Computed values

We ran hybrid DFT (HSE06) on LiNbRhIn (F-43m) and found that its ΔH$_f$ is -0.52 eV atom⁻¹.
When hexagonal ordered Si$_{0.5}$Sn$_{0.5}$ (P-6m2) (-1% biaxial strain parallel to (0001)) is calculated with DFT (PBEsol) (remark: doubtful: the gap is so narrow that the bands may be crossed or inverted), the computed E$_g$ (direct) is 0.222 eV.
We ran DFT (PBEsol) on monoclinic Sr$_2$YAgSe$_4$ (P2/m) and found that its transverse sound velocity v$_t$ of the polycrystalline aggregate is 2.153 km/s and its elastic-constant Debye temperature T$_D$ is 241.1 K.
When hexagonal TiNi$_2$Al (P6$_3$/mmc) is calculated with SevenNet-0 (machine-learned potential), the bulk modulus is 167 GPa.
We ran optPBE-vdW on tetragonal LaRhSi (P4/nmm) and found that its ΔH$_f$ is -0.90 eV atom⁻¹.
We ran DFT (r2SCAN) on rhombohedral Ag$_2$TlBiCl$_6$ (R3) (remark: doubtful) and found that its electron band mass is 2.50 m_e.
When monoclinic AlScInN$_3$ (P2/m) is calculated with DFT (r2SCAN), the direction-averaged hole mass m$_h$ (harmonic mean) is 0.452 m_e.
We ran hybrid DFT (HSE06) on trigonal NaLiSnF$_6$ (P312) (in the NaLiTiF$_6$ lattice) and found that its computed VBM–CBM gap is 7.91 eV.
We ran SevenNet-l3i5 (machine-learned potential) on trigonal CdPb$_2$Se$_3$ (P-3m1) and found that its C$_{44}$ is 25.49 GPa, its isotropic Poisson ratio (VRH) is 0.336, its polycrystalline longitudinal sound velocity is 3.225 km/s, its transverse sound velocity v$_t$ of the polycrystalline aggregate is 1.604 km/s and its elastic-constant Debye temperature T$_D$ is 177.1 K.
When cubic HfRhIrSn (F-43m) is calculated with DFT (r2SCAN), the volume per atom is 17.0 Å³/atom.
When orthorhombic Sr$_3$Sn$_2$O$_7$ (Cmmm) is calculated with MACE-MPA-0 (machine-learned potential) (remark: doubtful: it relaxed to a cell whose proportions differ from the given one's by over 8%; without LO-TO splitting), the highest phonon wavenumber at q = 0 (without LO–TO splitting) is 709 cm^-1.
We ran DFT (r2SCAN) on monoclinic Ag$_2$CdSnSTe$_3$ (Cm) and found that its softest optical mode frequency at q = 0 (negative if unstable) is 28.46 cm^-1.
When rhombohedral AsGa$_3$N$_4$ (R3m) is calculated with hybrid DFT (HSE06), the ΔH$_f$ is -0.01 eV atom⁻¹.
We ran DFT (LDA) on tetragonal RbLiCdTe$_2$ (I-4m2) and found that its electron band mass is 0.14 m_e.
We ran HSE12 on ScPdAg (Cmcm) (on the lattice of ScPdZn) and found that its average DOS within approximately ±0.2 eV of the Fermi level is 0.417 states/eV per atom.
When triclinic Hg$_2$MnZnS$_2$Se$_2$ (P1) (+1.5% biaxial strain parallel to (001)) is calculated with DFT (PBEsol), the Γ-point frequency of the computational cell's topmost phonon branch is 281.2 cm^-1, the max. atomic spin moment m$_s$ is 4.088 μ_B, the strain-induced change in total energy is 2.928 meV atom⁻¹ and the mean biaxial stress (tension positive) is 1.302 GPa.